Calculated properties

With PBEsol+DMFT, we obtain for gamma-Ni2SiO4 a largest persistent d-electron local moment in the paramagnet of 1.877 μ_B and a maximum equal-time d-shell moment of 1.909 μ_B. Calculations on PdCu in Pmmn, #59 with PBEsol (remark: doubtful: the average over energy may be far from the value at the Fermi level itself, and can even change the other way) yield a DOS within ~0.2 eV of EF of 0.664 states/eV per atom. Calculations on LiEuBi in P63/mmc with HSE06 yield a calculated bandgap energy of 0.0 eV. Calculations on Al3B2P5 in I-4m2, #119 with PBEsol yield a mh* (harmonic average over directions) of 0.371 m₀. Calculations on Li3BiTe4 in I4/mmm, #139 with PET-MAD-S 1.6 (machine-learned potential) (remark: without LO-TO splitting) yield an ω_max(Γ) of 216 cm^-1. Calculations on Na2AgAsS4 in I-4, #82 with PBEsol yield a V/N of 23 Å3/atom. Calculations on CsCl-type NpAs with PBEsol+SOC yield a total magnetic moment per atom of 1.8 μB per atom. With r2SCAN, we obtain for KBiHf2O6 in R3, #146 a V/N of 14 Å3/atom. With OFR2, we obtain for RbIrPO6 in P312, #149 a total magnetic moment per atom of 0.1 μB per atom. Calculations on α-quartz SiO2 in P3221 with vdW-DF-C09 yield a CBM effective mass of 1.23 m₀. As measured, SiO2 (amorphous) has an electron mass of 0.5 m_e (film, tunnelling effective mass, thermally grown thin oxide, Fowler-Nordheim tunnelling). With AM05, we obtain for a sheet of SnInBiTe4 (+2% uniaxial strain along a shortest lattice vector) (remark: doubtful) a CBM depth below vacuum of 4.8 eV. With r2SCAN, we obtain for Hf4CoP in P4/mcc a density ρ of 12.55 g/cm3, a mean nearest-neighbour distance of 2.669 Å, a lattice parameter a of 6.285 Å, a lattice constant c of 5.385 Å and a Hf-site bond length averaged over the 15 nearest neighbours of 3.120 Å.